| crystal | symmetry | system | theory | remark | result |
|---|---|---|---|---|---|
| InNa₅S₄ | #11 | neutral vacant S site (site 2 of 3), 40-atom supercell, elemental reference states | PBEsol | - | defect formation energy 2.56 eV |
| MgPb2S2Se | I4/mmm | Sb substituting for Se, 1 in 5 | HSE06 | doubtful: the cells may be in different spin or electronic states, so their differences needn't come from the stated change | theoretical largest energy gap near the Fermi level 0.834 eV |